Crystal & Symmetry & Case & Theory & Remark & Result \\
\hline
Ge (germanium) & Fd-3m & interstitial palladium atom at a 90° Shockley partial dislocation, Burgers vector 1/6⟨112⟩, line along ⟨110⟩, glide plane (111), core structure: glide set, with the double-period reconstruction, one defect per 16.1 Å of line & DFT (r2SCAN) & this method missed its lab check in Si & binding energy to the dislocation (positive if they attract, charge 0) 0.87 eV \\
Si & Fd-3m & interstitial Ag at the perfect 60° dislocation, Burgers vector 1/2⟨110⟩, line along ⟨110⟩, glide plane (111), core structure: glide set, with a 5/7 ring and its core atoms paired along the line, one defect per 15.4 Å of line & HSE06 on r²SCAN geometries & the same calculation in r2SCAN missed its lab check & binding energy to the dislocation (positive if they attract, charge +1) 1.43 eV \\
GaSb (gallium antimonide) & F-43m & Be_i at the Sb-terminated core of the 30° Shockley partial, Burgers vector 1/6⟨112⟩, line along ⟨110⟩, glide plane (111), core structure: glide set, with its core atoms paired along the line, one defect per 17.3 Å of line & dielectric-dependent r²SCAN hybrid on r²SCAN geometries & the same calculation in r2SCAN missed its lab check in Si; an electronic state is unsure & binding energy to the dislocation (positive if they attract, charge 0) 0.90 eV \\
SiC (silicon carbide) & F-43m & interstitial C at the C core of the Lomer edge dislocation, Burgers vector 1/2⟨110⟩, line along ⟨110⟩, glide plane (001), core structure: 5/7 ring, one defect per 12.3 Å of line & DFT (r2SCAN) & this method missed its lab check in Si; may be much too strong, as the cell's other dislocations add to the shear; the crystal between the cell's cores is strongly sheared & binding energy to the dislocation (positive if they attract, charge +1) 2.73 eV; binding energy to the dislocation (positive if they attract, charge +2) 2.68 eV; binding energy to the dislocation (positive if they attract, charge 0) 3.20 eV \\
C (carbon) & Fd-3m & substitutional Al on the C site at the Lomer dislocation core, Burgers vector 1/2⟨110⟩, line along ⟨110⟩, glide plane (001), core structure: 5/7 ring, one defect per 10.1 Å of line & DFT (r2SCAN) & this method missed its lab check in Si; the crystal between the cell's cores is strongly sheared & binding energy to the dislocation (positive if they attract, Fermi level 0.05 eV above the valence band) 6.00 eV; binding energy to the dislocation (positive if they attract, Fermi level 3.5 eV above the valence band) 6.00 eV \\
InP (indium phosphide) & F-43m & Fe_In substitutional defect at a 30° Shockley partial with P core, Burgers vector 1/6⟨112⟩, line along ⟨110⟩, glide plane (111), core structure: glide set, with its core atoms paired along the line, one defect per 16.7 Å of line & DFT (r2SCAN) & this method missed its lab check in Si; includes the potential of a charged line, which depends on the cell & binding energy to the dislocation (positive if they attract, charge -1) 0.31 eV \\
GaAs (gallium arsenide) & F-43m & Ge_Ga substitutional defect at a 30° Shockley partial with Ga core, Burgers vector 1/6⟨112⟩, line along ⟨110⟩, glide plane (111), core structure: glide set, with its core atoms paired along the line, one defect per 16.0 Å of line & dielectric-dependent r²SCAN hybrid on r²SCAN geometries & the same calculation in r2SCAN missed its lab check in Si; includes the potential of a charged line, which depends on the cell & binding energy to the dislocation (positive if they attract, charge +1) 0.78 eV \\
AlN & P63mc & Cr on Al's site at the threading mixed (a+c) dislocation, Burgers vector 1/3⟨11-23⟩, line along [0001], glide plane (1-100), lowest core structure found, one defect per 10.0 Å of line & DFT (r2SCAN) & this method missed its lab check in Si; may not be converged with the cell's size & binding energy to the dislocation (positive if they attract, charge 0) 1.78 eV; binding energy to the dislocation (positive if they attract, charge +1) 1.04 eV; binding energy to the dislocation (positive if they attract, charge -1) 2.13 eV \\
BN (boron nitride) & F-43m & B-site Si at a perfect (undissociated) screw dislocation, Burgers vector 1/2⟨110⟩, line along ⟨110⟩, lowest-energy core found, one defect per 10.2 Å of dislocation line & DFT (r2SCAN) & this method missed its lab check in Si & binding energy to the dislocation (positive if they attract, Fermi level 1.66 eV above the valence band) 1.00 eV; binding energy to the dislocation (positive if they attract, Fermi level 3.68 eV above the valence band) 2.31 eV \\
BAs & F-43m & interstitial Li at the B core of the 90° Shockley partial, Burgers vector 1/6⟨112⟩, line along ⟨110⟩, glide plane (111), core structure: glide set, with the double-period reconstruction, one defect per 13.5 Å of line & DFT (r2SCAN) & this method missed its lab check in Si; includes the potential of a charged line, which depends on the cell & binding energy to the dislocation (positive if they attract, Fermi level 0.11 eV above the valence band) 1.02 eV; binding energy to the dislocation (positive if they attract, Fermi level 0.54 eV above the valence band) 1.02 eV \\
Ta (tantalum) & Im-3m & fluorine interstitial at an edge dislocation with Burgers vector b = 1/2⟨111⟩, b = 1/2⟨111⟩, line direction ⟨112⟩, slip plane (110), defect spacing of 8.0 Å along the line & RPBE on PBEsol geometries & the same calculation in r2SCAN missed its lab check & binding energy to the dislocation (positive if they attract) 0.90 eV \\
AlAs (aluminum arsenide) & F-43m & Si_Al substitutional defect at a 90° Shockley partial with As core, Burgers vector 1/6⟨112⟩, line along ⟨110⟩, glide plane (111), core structure: glide set, with the double-period reconstruction, one defect per 16.1 Å of line & DFT (r2SCAN) & this method missed its lab check in Si; includes the potential of a charged line, which depends on the cell & binding energy to the dislocation (positive if they attract, Fermi level 0.78 eV above the valence band) 0.02 eV; binding energy to the dislocation (positive if they attract, Fermi level 1.18 eV above the valence band) 1.51 eV \\